Computed values

GGA-PBEsol predicts that HfAgZn in P4/nmm has a volume of 17.3 A^3/atom.

PBEsol+DMFT predicts that the (101) surface plane of Fe₂PtPdNi₂ in P4/mmm, #123 (10.2 Å thick layer) has a maximum long-time d-shell magnetic moment in the paramagnetic phase of 2.865 μ_B and a maximum instantaneous local moment of a d shell of 2.977 μ_B.

r2SCAN meta-GGA gives Pd₄AgAu₃Zn₂ in Amm2, #38 a volume of 15.5 A^3/atom.

HSE06 hybrid DFT gives the (010) surface plane of MgBi₂O₄ in C2/m, #12 (5.0 Å thick layer) a theoretical lowest direct bandgap of 2.786 eV.